[r2SCAN meta-GGA] cubic In2O3 (space group Ia-3) in which Ti replaces 1.56% of the In atoms (4.8×10²⁰ cm⁻³), neutral dopants periodically arranged on sites of symmetry 2 with 6-fold oxygen coordination, undoped lattice constants from r2SCAN, SOC omitted (remark: not checked against measurements; another form is close in energy, and other methods may prefer it): mean position above Ev of the Ti d level in the conduction band = 3.58 eV, E_bottom(Ti d level in CB) − EV = 3.34 eV, E_top − E_VBM for the Ti d level in the conduction band = 4.02 eV, fractional occupation of the Ti d level in the conduction band = 0.0 %, percentage titanium character of the resonant Ti d level in the conduction band = 68 %